Simulation summary

Crystal  Symmetry  System  Functional  δ(Ir) relative to metallic Ir [mm/s]
monoclinic La₃IrAu₂  C2/m  Ir-193 Moessbauer spectrometry  r2SCAN meta-GGA  3.64
Zr2CoIr  Amm2  193Ir Mössbauer spectrum  r2SCAN meta-GGA  2.28
FeIr2Al4  R-3m  193Ir Mössbauer spectrum  r2SCAN meta-GGA  0.95
monoclinic Mg₁₃Ir  C2/m  Ir-193 Moessbauer spectrometry  r2SCAN meta-GGA  -0.16